Computed values

LDA gives W3VS6Se2 (P3m1) (at 2 GPa) a density of states N(E) averaged over approximately EF ± 0.4 eV of 0.188 states/eV per atom, a spin polarization around the Fermi energy of -8.41 % and a max. atomic spin moment ms of 0.567 μB.
HSEsol predicts that MoCr4Al (F-43m) has a mean atomic volume of 12.2 Å³/atom.
r²SCAN gives EuMgAl3 (I-4m2, no. 119) a lowest zone-center optical phonon frequency (negative if imaginary) of 102.1 cm-1.
PBEsol+DMFT gives hexagonal CrSi2 a highest long-lived on-site d-electron moment in the paramagnetic (PM) phase of 0.042 μB and a largest instantaneous d-shell magnetic moment of 1.801 μB.